DFT results

compound & space group & system & functional & remark & result \\
\hline
alpha-Al2O3 & #167 & Ca_{Al}–Zn_{Al}, in its lowest form at each charge & hybrid DFT (HSE06) & not checked against measurements & relaxation volume ΔV_rel of the 0 charge state 18.6 Å3; slope of the defect formation energy versus biaxial strain in the (001) plane (tensile positive) for charge state 0 -489 meV/%; dE_f/dε for uniaxial stress ∥ [100] (ε > 0 in tension, q = 0, min. over orientations) -248 meV/%; strain derivative of the defect formation energy for uniaxial stress along [100] (tensile strain positive), charge state 0, maximum over defect orientations -121 meV/% \\
O diffusion along the Σ9 (114)[1-10] STGB in fcc Cu & - & - & DFT (r2SCAN) & this method missed its lab check & segregation energy, E_seg, with respect to the most stable bulk site in Cu (negative for attraction) -0.69 eV \\
amorphous indium zinc oxide with an atomic In:Zn ratio of 2:1 & - & O atom (neighbours In at 2.09 Å (which has 6 O), In at 2.14 Å (5 O), In at 2.22 Å (5 O); 2.62 Å from the defect) at interstitial H (charge -1; as H on metal; nearest metals Zn at 1.7 Å, In at 2.0 Å, Zn at 2.5 Å, In at 3.1 Å and In at 3.3 Å) & DFT (r2SCAN) & such values missed their lab check; a learned potential made the glass; usually not the lowest form at this charge; includes a lasting rearrangement of the glass & ¹⁷O quadrupolar coupling constant C_Q 4.17 MHz; asymmetry parameter η of the electric field gradient tensor 0.24 \\
cubic CdTe & - & Mo_{Cd}, net spin 3 μB at charge +1 and 4 μB at charge 0 & HISS & this method missed its lab check & donor level (+/0) above Ev 0.84 eV; donor level (+/0) below Ec 1.01 eV \\
GeSe in non-crystalline form & - & reaction Ge-Ge + HCl → Ge-Cl + H-Ge of one molecule with one Ge-Ge bond, at one 2.6 Å bond picked for a low transition state, with the attacked Ge bonded to 3 Se and 1 Ge, and the leaving Ge to 2 Se and 1 Ge at angles of 92° and 93° to the bond, at the transition state & r2SCAN+rVV10 & a learned potential made the glass; the highest of 2 saddles; the attacked bond doesn't fully break & atoms-in-molecules (AIM) charge on the Ge undergoing attack 0.71 e; QTAIM charge of the leaving Ge atom 0.70 e; q_Bader(Cl of the molecule) -0.58 e; AIM charge on the hydrogen atom being transferred 0.04 e \\
α-cristobalite SiO2(101) with 2.4 OSiMe3 and 2.4 OH per nm² & - & band of the antisymmetric Si-O stretch of O bonded to two Si (one mode per cell) at the reacting site after the step O-H* + SiMe3(NMe2) → O-SiMe3* + HNMe2, 1.6 nm² cell & DFT (PBEsol) & not checked against measurements; one of several forms of this termination; the product may have lower forms & per-cell infrared absorption intensity for light polarized normal to the surface 160 km/mol \\
freestanding (010)-oriented antipolar Pbca HfO2 thin film with a thickness of 6 cation layers & - & indexed on a 10.0 × 5.2 × 5.0 Å cell, at -3% biaxial strain, bare & r2SCAN+rVV10 & not checked against measurements & surface stress component parallel to the 4.89 Å lattice vector (positive = tensile) 1.59 N/m; surface stress f⊥ (perpendicular to the 4.89 Å cell edge, positive for tension) 1.06 N/m; magnitude of the surface shear stress along the 4.89 Å cell edge 5.04 N/m \\
hydroxylated β-Ga2O3(010), with 5.8 terminal OH and 5.8 bridging OH per nm² & - & reaction OH* + H2O2 → OOH* + H2O (surface group's replacement), 1.37 nm² cell & transition-state theory on RPBE//r2SCAN+rVV10 & not checked against measurements; the products lie above the transition state & log10 of the reaction rate per free site in s⁻¹ from the gas at 1 Torr and 300 °C -0.1; log10 of the reaction rate per free site in s⁻¹ from the gas at 1 Torr and 400 °C 0.0; log10(k/s⁻¹) from the adsorbed state at 100 °C 8.2; log10(k/s⁻¹) from the adsorbed state at 200 °C 9.1; log10(k/s⁻¹) from the adsorbed state at 300 °C 9.7; log10(k/s⁻¹) from the adsorbed state at 400 °C 10.1 \\
O-site vacancy in amorphous quaternary In–Ga–Sn–O, In:Ga:Sn = 4:1:1 & - & - & DFT (r2SCAN) & a learned potential made the glass; probably too shallow; leaves out levels buried in the valence band; some of its traps are shallow in r2SCAN, and may ionise in a larger cell & site-to-site standard deviation of the filled Kohn-Sham defect level, q = 0 0.31 eV \\
WN & #221 & V_W–C complex, C next to 5 W, including the vacancy's formation, C taken from diamond, removed W referred to the pure element & RPBE on rescaled r2SCAN geometries & not checked against measurements & solution energy without ZPE correction 2.94 eV \\
Si dangling bond backed by Si_2O, with added NH2, in the interface region of HfO2 on a Si(001) substrate & - & 0.6 Å into the Si from interface 2, the lower (001) face of Si against HfO2 & DFT (r2SCAN) & one site in one model; the passivant also bonds to other atoms; its depth differs with its charge; this method missed its lab check & relaxed N-H bond length, charge 0 1.016 Å; harmonic N-H stretch wavenumber, charge state 0 3502 cm⁻¹; N-H stretch wavenumber with anharmonic correction, charge 0 3354 cm⁻¹; harmonic ω(N-D) at charge state 0 2559 cm⁻¹; anharmonically corrected N-D stretch wavenumber for charge state 0 2479 cm⁻¹ \\
F diffusion along the coincidence interface between Mo (110) and the Ti-terminated (111) face of TiN & - & matched at 14:13 surface cells, rotated by 0.8°, TiN strained by 0.2% and -2.7% & RPBE & the same calculation in r2SCAN missed its lab check; an idealized interface & activation energy for diffusion along [-111] (including any defect formation energy) 1.20 eV; activation energy for diffusion along [1-12] (including any defect formation energy) 1.20 eV; activation energy difference relative to bulk diffusion, along the easiest direction 0.49 eV; Ea,gb(min) − Ea,bulk + ΔE_seg -2.09 eV \\
amorphous Ni50Zr50 with one Ni atom replaced by Pd & - & mean over sites & DFT (r2SCAN) & a learned potential made the glass & net atomic charge of Pd from Bader analysis -1.71 e; atomic volume of Pd from Bader analysis 23.4 Å3; local magnetic moment of Pd 0 μ_B; nearest-neighbor distance of Pd 2.62 Å \\
Si vacancy with 3 added H atoms near the Si4O5N2/Si(001) interface & - & 3.4 Å into the Si from interface 1 & TASK & one site in one model; the same calculation in HSE06 missed its lab check & energy of the 0/-1 charge transition level above the valence-band maximum of silicon 0.85 eV \\
4H-SiC & P63mc & Mg on Si's site next to vanadium (V, which isn't a vacancy) on Si's site, 4H polytype, charge 0, spin 1/2, on the hexagonal site of Si and the quasi-cubic site of Si, about C1 symmetry, nucleus: Si with 4 C at 1.86 to 1.89 Å, 1.86 Å from the atom with the most spin & r2SCAN on HSE06 geometries & - & net unpaired spin inside the atomic Voronoi polyhedron 0.001 electrons \\
gas-phase oxidative addition Rh(EtCp)(CO) + H2O → RhH(EtCp)(OH)(CO) & - & - & ωB97M-V//ωB97X-D3(BJ) & this method missed its lab check on transition metals' reaction enthalpies & enthalpy of reaction at 298 K -49.0 kJ mol⁻¹; ΔG of reaction at 100 °C and 1 bar 9.5 kJ mol⁻¹; ΔG of reaction at 200 °C and 1 bar 25.4 kJ mol⁻¹; ΔG of reaction at 300 °C and 1 bar 41.2 kJ mol⁻¹; ΔG of reaction at 400 °C and 1 bar 56.9 kJ mol⁻¹ \\
the aqueous equilibrium [Cu(C6H5N3)(H2O)2]⁺ + C6H5N3 ⇌ [Cu(C6H5N3)2(H2O)2]⁺ & - & ligand, in any protonation state: benzotriazole & PBE0-D3(BJ)/SMD//B3LYP-D4 with 12 explicit outer waters & the same calculation in ωB97M-V/SMD missed its lab check; the method's mean absolute error on like measurements is 3.3 log units & base-10 logarithm of the binding constant K at 25 °C 2.6 \\
zinc blende InP & - & Ru_{In}, net spin 0 μB at charge +1 and 1 μB at charge 0 & hybrid DFT (HSE06) & such barriers missed their lab check, and real ones can be far lower & ΔEb for e⁻ capture (Marcus), initial charge state +1 0.13 eV; classical hole trapping barrier from configuration-coordinate potential energy curves, defect charge 0 before capture 0.63 eV; Marcus-theory energy barrier to hole capture, initial charge 0 0.51 eV \\
amorphous indium gallium zinc oxide with an atomic ratio of In:Ga:Zn = 3:2:1 & - & In atom (bonded to 6 O at 2.13 to 2.34 Å), defect-free, quenched sample 7 & LAK on r2SCAN geometries & such values missed their lab check, which had only other elements; a learned potential made the glass; the sign means little, as η is near 1 & quadrupole coupling constant C_Q of ¹¹⁵In -81 MHz \\
NH2/NH-terminated β-Si3N4(0001) (6.0 and 6.0 nm⁻², respectively) & - & reaction Ta-N-H* + TaCl5 → Ta-N-TaCl4* + HCl (next cycle's ligand exchange; following N-H* + TaCl5 → N-TaCl4* + HCl and then N-TaCl4* + NH3 → N-TaCl3(NH2)* + HCl and then N-TaCl3(NH2)* + NH3 → N-TaCl2(NH2)2* + HCl and then N-TaCl2(NH2)2* + NH3 → N-TaCl(NH2)3* + HCl and then N-TaCl(NH2)3* + NH3 → N-Ta(NH2)4* + HCl; the grafted Ta is bonded to one NH of the surface), 1.50 nm² cell & RPBE//r2SCAN+rVV10 & r2SCAN+rVV10 missed its lab check on barriers; a lower path may exist; the saddle may be that of another motion & Ea (from the adsorbed state) 0.74 eV; ETS relative to the separated reactants 0.06 eV; reverse reaction barrier, measured from an intermediate 0.26 eV; overall ΔE‡ including the desorption step (greatest rise from any state to any that follows it) 0.74 eV \\
WO3 in non-crystalline form & - & one Ar atom, at one cell's bottleneck, centred 3.4 Å from the nearest atom of the undisturbed glass, closest contact Ar to O 3.40 Å & transition-state theory on r2SCAN+rVV10 & not checked against measurements; a learned potential made the glass; its cells are open ones, with large voids; one of the path's saddles is unconfirmed, so the barrier may be too low; uncertain by an order of magnitude or more; a real film may be far more permeable & decimal logarithm of the permeability P (mol m⁻¹ s⁻¹ Pa⁻¹) of that simulation cell in the dilute-gas limit at 200 °C -11.5; decimal logarithm of the permeability P (mol m⁻¹ s⁻¹ Pa⁻¹) of that simulation cell in the dilute-gas limit at 400 °C -11.8 \\
near-surface O out-diffusion in Ru(10-11) & - & the most weakly bound atom of an adsorbed layer of 4.5 O atoms/nm² (3 per cell), with the others left on the surface, from its most stable site up to 2.15 Å deep to that on the surface & rev-vdW-DF2 & not checked against measurements & overall activation energy (no ZPE) 0.36 eV; shift in activation energy due to zero-point vibrations -0.03 eV; attempt frequency ν0 (T = 300 °C) 8.7e+12 s⁻¹ \\
amorphous gallium zinc oxide with an atomic Ga:Zn ratio of 1:1 & - & Ga atom (bonded to 4 O; 2.74 Å from the defect) at an O vacancy holding two H (charge +2; as one H on metal and a hydroxyl; the missing O was bonded to 2 Ga and 1 Zn; nearest metals Ga at 1.8 Å, Zn at 2.2 Å, Ga at 2.9 Å, Zn at 3.1 Å and Ga at 3.2 Å) & HSE06 on r2SCAN geometries & such values missed their lab check; a learned potential made the glass & ⁷¹Ga C_Q 10.0 MHz \\
the reaction Si2H6* → 2 SiH3* on Mo(321) precovered with 6.3 Br per nm² & - & 1.11 nm² cell & harmonic transition-state theory on optB88-vdW//rev-vdW-DF2 & the same calculation in rev-vdW-DF2 missed its lab check on clean surfaces' barriers; an adsorbed state may be short-lived; it may split as it lands; the barrier may be far too high, as the path may not begin at the reactant's lowest pose; the layer rearranges into a higher form than its reference, and a lower one may exist; only an estimate, as no saddle converged & log₁₀ of the forward rate constant kf (s⁻¹) at 200 °C 5.4; log₁₀ of the forward rate constant kf (s⁻¹) at 300 °C 6.8; log₁₀ of the forward rate constant kf (s⁻¹) at 400 °C 7.8 \\